Crystal, Symmetry, Theory, Result
AlIrO₄, No. 65, DFT-r2SCAN, elastic stiffness C11 644 GPa; elastic stiffness C12 40.7 GPa; elastic stiffness C13 99.4 GPa; elastic stiffness C22 401 GPa; elastic stiffness C23 213 GPa; elastic stiffness C33 541 GPa
Sr2Ge2Bi, P4/mbm, r2SCAN+rVV10, elastic stiffness C11 79.4 GPa; elastic stiffness C12 36.4 GPa; elastic stiffness C13 23.6 GPa; elastic stiffness C33 95.4 GPa; elastic stiffness C44 30.1 GPa; elastic stiffness C66 29.8 GPa
quartz-type boron orthophosphate, No. 152, DFT-r2SCAN, elastic stiffness C11 178 GPa; elastic stiffness C12 38.3 GPa; elastic stiffness C13 49.1 GPa; elastic stiffness C33 243 GPa; elastic stiffness C44 118 GPa; elastic stiffness C14 11.7 GPa
Y₃IrAu₂In₃, No. 189, DFT-r2SCAN, elastic stiffness C11 157 GPa; elastic stiffness C12 72.9 GPa; elastic stiffness C13 82.6 GPa; elastic stiffness C33 119 GPa; elastic stiffness C44 55.4 GPa